* argentic fluoride (AgF2) (Pbcn): r2SCAN+rVV10 Ag a-axis RMS displacement at 298 K 0.114 Å, root-mean-square displacement of silver atoms along b at 298 K 0.110 Å, rms displacement of Ag along c at 298 K 0.086 Å, F a-axis RMS displacement at 298 K 0.139 Å, root-mean-square displacement of fluorine atoms along b at 298 K 0.133 Å, rms displacement of F along c at 298 K 0.115 Å
* K2Al(SO4)F3 (Pbcn): r²SCAN K a-axis RMS displacement at 298 K 0.133 Å, root-mean-square displacement of potassium atoms along b at 298 K 0.142 Å, rms displacement of K along c at 298 K 0.151 Å, Al a-axis RMS displacement at 298 K 0.096 Å, root-mean-square displacement of aluminum atoms along b at 298 K 0.096 Å, rms displacement of Al along c at 298 K 0.079 Å